Computed values

| formula | system | method | remark | C_Q(¹⁷O) [MHz] |
|---|---|---|---|---|
| am-InGaZnO4 | O atom (bonded to 1 Ga and 3 Zn; 3.39 Å from the defect) at interstitial H (charge -1; as H on metal; nearest metals Zn at 1.7 Å, In at 1.9 Å, Zn at 2.7 Å, In at 2.9 Å and Ga at 3.3 Å) | LAK on r2SCAN geometries | such values missed their lab check; a learned potential made the glass; usually not the lowest form at this charge; includes a lasting rearrangement of the glass | -2.50 |